Computed values

CuVSSe (Pmm2), +1% biaxial strain in the (001) plane by AM05 -> magnetic moment 0.50 Bohr magnetons per atom
Mn₂NCl (#156), under biaxial strain of -1.2% in the (0001) plane by PBE -> magnetic moment 0.91 Bohr magnetons per atom
MgCoO₂ (#166), pressure: 2 GPa by r2SCAN -> magnetic moment 0.75 Bohr magnetons per atom
RbNiHfO₄ (#44) by r2SCAN -> magnetic moment 0.00 Bohr magnetons per atom
dichromium phosphide (Cr₂P) (#141), lattice fixed to that of Mo₂P by PBE -> magnetic moment 1.94 Bohr magnetons per atom
La₂CoHfO₆ (#225), lattice fixed to that of La₂CoTiO₆ by r2SCAN -> magnetic moment 0.10 Bohr magnetons per atom
Co2Pd (P-3m1), -2% biaxial strain in the (0001) plane by PBEsol -> magnetic moment 1.22 Bohr magnetons per atom
CoCu (Cm) by PBE -> magnetic moment 0.77 Bohr magnetons per atom